Calculated properties

At the transition-state theory on r2SCAN+rVV10 level, bis(ethylbenzene)molybdenum adsorbed on a-HfO$_2$ with a surface OH coverage of 6.7 per nm² (1.19 nm² cell, gas at 10 Pa) (remark: not checked against measurements; crowded by its periodic images; one patch of a glass that a learned potential made) shows a log10 of the equilibrium fractional coverage by the intact molecule at 250 °C, ignoring reactions of -1.4.

At the transition-state theory on r2SCAN+rVV10 level, MoO2Cl2 adsorbed on a full inhibitor layer of butylsilane (bound by SiH3(nBu) + H* → SiC4H11* + H2; 2.7 per nm²) on a-Al$_2$O$_3$ with a surface OH coverage of 7.2 per nm² (1.11 nm² cell, gas at 10 Pa) (remark: not checked against measurements; one patch of a glass that a learned potential made; the slab has a lower form; with estimated vibrations) shows a log10 of the equilibrium fractional coverage by the intact molecule at 400 °C, ignoring reactions of -8.3.

At the transition-state theory on r2SCAN+rVV10 level, bis(ethylcyclopentadienyl)ruthenium adsorbed on a full inhibitor layer of aniline (bound by aniline → C6H6N* + ½ H2; 4.3 per nm²), less one molecule per cell, on bare NiAl(110) (0.92 nm² cell, gas at 10 Pa) (remark: not checked against measurements; crowded by its periodic images; with estimated vibrations) shows a log10 of the equilibrium fractional coverage by the intact molecule at 250 °C, ignoring reactions of -6.9.

At the transition-state theory on r2SCAN+rVV10 level, tricarbonyl(trimethylenemethane)ruthenium adsorbed on a full inhibitor layer of aniline (bound by aniline + OH* → C6H6N* + H2O; 3.3 per nm²) on hexagonal La$_2$O$_3$(0001) surface with a hydroxyl density of 10.0 OH/nm² (1.20 nm² cell, gas at 10 Pa) (remark: not checked against measurements; the slab has a lower form; the surface has many forms, and lower ones may exist; with estimated vibrations) shows a log10 of the equilibrium fractional coverage by the intact molecule at 250 °C, ignoring reactions of -7.7.

According to transition-state theory on HSE06-D3(BJ)//r2SCAN+rVV10, tetrakis(dimethylamido)hafnium adsorbed on Si$_{0.5}$Ge$_{0.5}$(100):OH,H with OH on Si and H on Ge in each dimer, alternating sides along the row (1.22 nm² cell, gas at 10 Pa) (remark: not checked against measurements; one random arrangement of the alloy) has a log10 of the equilibrium fractional coverage by the intact molecule at 250 °C, ignoring reactions of -9.7.

According to transition-state theory on optB88-vdW//r2SCAN+rVV10, bis(acetylacetonato)dioxomolybdenum adsorbed on a full inhibitor layer of bis(dimethylamino)dimethylsilane (bound by SiMe2(NMe2)2 → SiC4H12N* + C2H6N*; 1.3 per nm²) on bare W(110) (1.48 nm² cell, gas at 10 Pa) (remark: not checked against measurements; the inhibitors move aside, over an unknown barrier; with estimated vibrations) has a log10 of the equilibrium fractional coverage by the intact molecule at 250 °C, ignoring reactions of 0.0.

At the transition-state theory on r2SCAN+rVV10 level, (cyclopentadienyl)tris(dimethylamido)hafnium adsorbed on clean Ir(111) surface (1.02 nm² cell, gas at 10 Pa) (remark: crowded by its periodic images; the adsorbed molecule has a nearly broken bond) shows a log10 of the equilibrium fractional coverage by the intact molecule at 250 °C, ignoring reactions of 0.0.

At the transition-state theory on rev-vdW-DF2//r2SCAN+rVV10 level, trichloro(cyclopentadienyl)hafnium adsorbed on a full inhibitor layer of acetic acid (bound by AcOH → C2H3O2* + ½ H2; 6.7 per nm²), less one molecule per cell, on clean Cu(111) surface (1.48 nm² cell, gas at 10 Pa) (remark: not checked against measurements; the adsorbed precursor has a lower state, perhaps behind a barrier; with estimated vibrations) shows a log10 of the equilibrium fractional coverage by the intact molecule at 250 °C, ignoring reactions of -11.0.

At the transition-state theory on optB88-vdW//r2SCAN+rVV10 level, tetrakis(tert-butoxo)hafnium adsorbed on O-terminated TiN(111) with 1 ML O on the sites of the next N layer and H on 1/3 of the O atoms (1.62 nm² cell, gas at 10 Pa) (remark: not checked against measurements; a lower, reacted state exists) shows a log10 of the equilibrium fractional coverage by the intact molecule at 250 °C, ignoring reactions of -5.5.

At the transition-state theory on rev-vdW-DF2//r2SCAN+rVV10 level, (dimethylamino)trimethylsilane adsorbed on clean Ta(110) surface (1.23 nm² cell, gas at 10 Pa) (remark: this method missed its lab check on desorption) shows a log10 of the equilibrium fractional coverage by the intact molecule at 250 °C, ignoring reactions of -5.6.

According to transition-state theory on optB88-vdW//r2SCAN+rVV10, MoCl5 adsorbed on a full inhibitor layer of ethanol (bound by EtOH → C2H5O* + H*; 5.1 per nm²), less one molecule per cell, on clean C54-TiSi$_2$(001) surface (1.57 nm² cell, gas at 10 Pa) (remark: not checked against measurements; the slab has a lower form; with estimated vibrations) has a log10 of the equilibrium fractional coverage by the intact molecule at 400 °C, ignoring reactions of 0.0.

According to transition-state theory on optB88-vdW//r2SCAN+rVV10, tris(acetylacetonato)iridium adsorbed on a full inhibitor layer of (dimethylamino)trimethylsilane (bound by SiMe3(NMe2) → SiC5H14N* + ½ H2; 1.9 per nm²), less one molecule per cell, on bare Ru(0001) (1.57 nm² cell, gas at 10 Pa) (remark: not checked against measurements; with estimated vibrations) has a log10 of the equilibrium fractional coverage by the intact molecule at 250 °C, ignoring reactions of -6.9.